DFT results

Calculations on Al2Ga3N4P in Imm2, No. 44 with GW (G0W0 from r2SCAN) yield a computed band gap of 1.50 eV.
With PBEsol, we obtain for ordered Cd0.5Hg0.25Mg0.25S in Pmm2, No. 25 an average volume per atom of 24.3 A^3/atom.
Calculations on CaS3 (calcium trisulfide) in Aea2, No. 41 with GAM (remark: without LO-TO splitting) yield a highest-frequency Γ mode without LO–TO splitting of 541 cm-1.
With LDA, we obtain for NiAs-type scandium monotelluride in P6_3/mmc, No. 194 (+1.5% uniaxial deformation along [11-20]) a DOS near EF (about ±0.2 eV) of 0.793 states/eV per atom, an energy relative to the unstrained structure of 1.327 meV/atom and a σ (uniaxial, tension positive) of 1.070 GPa.
Calculations on Sc2RuIr in Fm-3m, No. 225 with PBEsol yield a bulk modulus of 173 GPa.
Calculations on TiPtAl in P63/mmc with PBEsol (remark: without LO-TO splitting) yield a highest-frequency Γ mode without LO–TO splitting of 343 cm-1.
Calculations on Ti2SiN in R-3m, No. 166 with HSE06 yield a computed band gap of 0.00 eV.
With r2SCAN+D3(BJ), we obtain for Ac2NTeI in C2/m, No. 12 a formation energy per atom of -1.84 eV/atom.
With r2SCAN, we obtain for Ba2Nb2O7 in C2/m, No. 12 (+3% uniaxial deformation along [010]) an energy relative to the unstrained structure of 1.116 meV/atom and a σ (uniaxial, tension positive) of 0.624 GPa.
With PBEsol, we obtain for ordered Ba1.5Sr0.5CdSb2 in Cm, No. 8 (remark: doubtful) an average ε∞ of 12.43 and a mean long-wavelength refractive index of 3.526.
With r2SCAN0, we obtain for Al2SSe2 in I4_1md, No. 109 (fixed Ga2SSe2 cell) a computed minimum direct band gap of 4.553 eV.
With r2SCAN, we obtain for Sc3In3SnGe2Al3 in P-1, No. 2 a formation energy per atom of -0.34 eV/atom.
With HSE06, we obtain for Sc2FeAuC in P4/mmm (at 4 GPa) a computed band gap of 0.00 eV.
Calculations on Ca2HgO3 in R-3m, No. 166 with HSE06 yield a formation energy per atom of -2.16 eV/atom.
With LDA, we obtain for InAlO3 in P6_3/mmc, No. 194 a second-order elastic constant C33 of 342.1 GPa, a second-order elastic constant C44 of 120.7 GPa, a Poisson's ratio (Voigt–Reuss–Hill average) of 0.304, a speed of sound (longitudinal, polycrystalline) of 7.572 km s⁻¹, a speed of sound (shear waves, polycrystal) of 4.020 km s⁻¹ and a ΘD (elastic) of 609.0 K.
Calculations on BaSn2O3 in Imma, No. 74 with LAK yield an average electron effective mass of 0.30 m_e.